DFT results

With MS-B86bl, we obtain for MgZrRhIn in F-43m (remark: doubtful: it includes the strain energy of another functional's geometry) a formation energy of -0.5 eV atom⁻¹.
Calculations on ZrNiGe in P63mc with PBEsol yield a formation energy of -0.9 eV atom⁻¹.
Calculations on Cu4In4Te3SeS4 in P1, triclinic with vdW-DF2 yield a formation energy of -0.4 eV atom⁻¹.
With mBEEF, we obtain for HfTiMoNi in F-43m, cubic (remark: doubtful: it includes the strain energy of another functional's geometry) a formation energy of -0.3 eV atom⁻¹.
With PET-OMAD-S (machine-learned potential), we obtain for HfTi3Ta4Si4 in Amm2 a formation energy of -0.6 eV atom⁻¹.
With SevenNet-l3i5 (machine-learned potential), we obtain for RbMo3Se3 in P63/m, hexagonal a formation energy of -0.7 eV atom⁻¹.
With PBEsol, we obtain for Sr3Zn6Ga3PbGe2 in Fmm2, orthorhombic a formation energy of -0.4 eV atom⁻¹.
With HSE06, we obtain for Hf3CuGa3 in C2/m, monoclinic a formation energy of -0.5 eV atom⁻¹.
With SevenNet-l3i5 (machine-learned potential), we obtain for Cu7Al3 in C2/m a formation energy of -0.2 eV atom⁻¹.
With SevenNet-0 (machine-learned potential), we obtain for SrSbO2Cl in P21/m, monoclinic a formation energy of -2.1 eV atom⁻¹.
Calculations on YPt3As in I4mm with LDA (remark: doubtful: it includes the strain energy of another functional's geometry) yield a formation energy of -0.8 eV atom⁻¹.
Calculations on Hf5NbN6 in R32, rhombohedral with PET-MAD-S 1.6 (machine-learned potential) yield a formation energy of -1.8 eV atom⁻¹.